First-principles data

BaSrHfTiO6 in Pmmm, no. 47, ε_[001] = +1.5%, uniaxial by DFT-PBE => theoretical bandgap energy 2.30 eV
Cs2PbSnBr6 in Fm-3m, no. 225, uniaxial strain ∥ [001]: +1.6%, transverse dimensions constant by HSE06@PBE => theoretical bandgap energy 1.50 eV
hexagonal Ge2Sb2Te5 in P-3m1, no. 164, ε_[11-20] = -1%, uniaxial by DFT (LDA) => theoretical bandgap energy 0.20 eV [measured: unstrained Ge2Sb2Te5 (hexagonal, P-3m1): optical gap 0.5 eV]
AlB3N2As2 in Pmm2, no. 25 by HSE06@PBE => theoretical bandgap energy 0.93 eV